| formula | symmetry | system | method | result |
|---|---|---|---|---|
| BaO6SnSrTi | P4/nmm, #129 | - | rigid-ion Morse (force field) | θD from the mean sound velocity 534.3 K |
| HfO6SrTi2 | R32, #155 | at 6 gigapascals | HSE06 hybrid DFT | net magnetization 0.20 μ_B/atom |